Q: What does transition-state theory on HSE06-D3(BJ)//r2SCAN+rVV10 with a CCSD(T) cluster correction give for the etch step (*N)2(*NH)Si(OCH3) + HF(g) → (*N)2(*NH)SiF + CH3OH(g) (HF replacing OCH3) on β-Si3N4(0001) surface with 6.0 NH2 groups and 6.0 NH groups per nm² (computational cell spanning 1.50 nm² in the surface plane) (remark: r2SCAN+rVV10 missed its lab check on barriers)?
A: The log10 of the forward rate per vacant site (s⁻¹) from the gas at a reactant partial pressure of 1 Torr and 25 °C is -23.4, the log10 of the forward rate per vacant site (s⁻¹) from the gas at a reactant partial pressure of 1 Torr and 250 °C is -12.3, the log10 of the forward rate per vacant site (s⁻¹) from the gas at a reactant partial pressure of 1 Torr and 600 °C is -6.4, the base-10 logarithm of the first-order rate constant in s⁻¹ for reaction of the adsorbed reactant at 25 °C is -22.6, the base-10 logarithm of the first-order rate constant in s⁻¹ for reaction of the adsorbed reactant at 250 °C is -7.5 and the base-10 logarithm of the first-order rate constant in s⁻¹ for reaction of the adsorbed reactant at 600 °C is 0.5.